*RhCl3 → *RhCl2 + *Cl over Rh(211); harmonic transition-state theory on optB88-vdW//rev-vdW-DF2 (remark: the same calculation in rev-vdW-DF2 missed its lab check on barriers; it probably has a faster way to split); 200 °C forward rate constant, log10(k/s⁻¹) 11.8; 300 °C forward rate constant, log10(k/s⁻¹) 11.9; 400 °C forward rate constant, log10(k/s⁻¹) 12.0; log10(k_rev/s⁻¹) at 300 °C, per site at unit coverages 8.1; log₁₀ of the surface reaction probability per collision from the gas phase at 300 °C 0.0
reaction Mo(N(CH3)2)4* → Mo(CH3NCH2)(N(CH3)2)3* + H* on Mo(110); harmonic transition-state theory on rev-vdW-DF2 (remark: this method missed its lab check on barriers); 200 °C forward rate constant, log10(k/s⁻¹) 10.1; 300 °C forward rate constant, log10(k/s⁻¹) 10.6; 400 °C forward rate constant, log10(k/s⁻¹) 10.9; log10(k_rev/s⁻¹) at 300 °C, per site at unit coverages -1.4; log₁₀ of the surface reaction probability per collision from the gas phase at 300 °C 0.0